r2SCAN run on Rb₂OsF₂Cl₄ in C2/m, monoclinic, neutral fluorine monovacancy, 36-atom cell finished: mean outward shift of the defect site's first shell of neighbours = 0.181 Å, largest shift of a host atom = 0.209 Å